Calculated properties

* MgLu3Y2 in P4/mmm, on the lattice of MgLa3Y2: DFT (PBEsol) softest optical mode frequency at q = 0 (negative if unstable) 41.81 cm^-1
* ordered SrS0.75Se0.25 in Pm-3m: ωB97X calculated minimum direct band gap 7.925 eV
* Cd3Pb2STe4 in R3m, on the lattice of Cd3Hg2STe4: vdW-DF-cx calculated minimum direct band gap 0.892 eV
* Co2NiGe2 in R3m, at 8 GPa: DFT (PBEsol) (remark: without LO-TO splitting) highest Γ-point phonon frequency 295 cm^-1
* ordered Mg0.25Cd0.75S0.5Se0.5 in Pm: SCAN+rVV10 formation energy from the elements -0.92 eV/atom
* ZrTi2Mo in P4/mmm: LAK calculated band gap E_g 0.00 eV
* magnesium selenate in I-4: MACE-MPA-0+D3(BJ) (machine-learned potential) (remark: without LO-TO splitting) highest Γ-point phonon frequency 843 cm^-1
* Mg5S4Te in I-4m2, -1% biaxial strain in the (001) plane: DFT (PBEsol) softest optical mode frequency at q = 0 (negative if unstable) 45.65 cm^-1, ε_∞ (isotropic average) 4.538, long-wavelength index of refraction (isotropic average) 2.130, optical birefringence (extraordinary minus ordinary) -0.003
* Zr5NbN6 in P-6m2: AM05 density of states within about 0.4 eV of the Fermi energy 0.297 states/eV per atom
* Ti2Ga3N5 in Imm2, constrained to the Sc2Ga3N5 lattice: PET-MAD-S 1.6 (machine-learned potential) (remark: without LO-TO splitting) highest Γ-point phonon frequency 649 cm^-1
* NbIr in P4/mmm, -0.5% uniaxial strain along [100]: DFT-LDA softest optical mode frequency at q = 0 (negative if unstable) 150.8 cm^-1
* LaScS2 in R3m, on the lattice of LaYS2: DFT (PBEsol) phonon-limited in-plane resistivity ρ_ab at 300 K 28.45 μΩ cm, phonon resistivity ρ_ph parallel to c at T = 300 K 65.20 μΩ cm, EPC constant λ 0.170, electron MFP at 300 K 10.69 nm
* Y2Ru3Cu in R-3m: r2SCAN meta-GGA volume per atom 17.3 Å3/atom
* lithium gallium sulfide in I-42d: r2SCAN meta-GGA m_h* (harmonic average over directions) 0.624 m₀
* Mg2ZnN2 in I4/mmm, under 4 GPa: r2SCAN meta-GGA a-axis length 3.083 angstrom, cell parameter along the c axis 12.08 angstrom, crystallographic density D_x 4.109 g/cc, average nearest-neighbor distance 1.949 angstrom, min. Zn–1NN distance 1.824 angstrom, maximum first-shell bond length around zinc 1.824 angstrom
* TaCu2Zn3 in P4/mmm: WC density of states within about 0.2 eV of the Fermi energy 0.374 states/eV per atom
* LaHBrI in R3m: HSE06+D3 crystallographic density D_x 5.099 g/cc, average nearest-neighbor distance 2.771 angstrom, a-axis length 4.155 angstrom, cell parameter along the c axis 22.66 angstrom, avg. NN distance at the H site (3 neighbors) 2.399 angstrom
* BaPtAs2O8 in C2/m: GW (G0W0@r2SCAN) calculated band gap E_g 3.76 eV
* TiSnS2Te2 in P3m1: rVV10 bulk modulus B 29 GPa
* Ba2SnTe3 in P-3m1: r2SCAN meta-GGA crystallographic density D_x 5.340 g/cc, average nearest-neighbor distance 3.395 angstrom, a-axis length 4.843 angstrom, cell parameter along the c axis 11.88 angstrom, avg. NN distance at the Ba site (6 neighbors) 3.496 angstrom
* Ca4SeSF4 in C2/m: DFT (PBEsol) bulk modulus B 68 GPa
* Mn2NiAl3 in P4/mmm: HSE06 hybrid DFT magnetic moment per atom 1.25 μB/atom
* RbCdInBr6 in P312, constrained to the RbCdInCl6 lattice: DFT (PBEsol) softest optical mode frequency at q = 0 (negative if unstable) 22.76 cm^-1, ε_∞ (isotropic average) 3.642, long-wavelength index of refraction (isotropic average) 1.908, optical birefringence (extraordinary minus ordinary) -0.132
* CsAlBiH in P3m1: SevenNet-l3i5 (machine-learned potential) volume per atom 31.8 Å3/atom